r2SCAN+rVV10 gives Au substituting for Cd in ordered Mg0.75Cd0.25Te (space group P-43m) (ordered phase of the alloy) a number of unpaired electrons (q = 0) of 1 and a number of unpaired electrons (q = -1) of 0.0.
r2SCAN+rVV10 predicts that Nb substituting for In in ordered In0.75Al0.25As (space group P-43m) (ordered phase of the alloy) (remark: the spin is unsure) has a number of unpaired electrons (q = +2) of 0.0, a number of unpaired electrons (q = +1) of 1, a number of unpaired electrons (q = 0) of 2, a Nb local moment for q = +1 (PAW sphere) of 0.76 Bohr magnetons and a Nb local moment for q = 0 (PAW sphere) of 1.34 Bohr magnetons.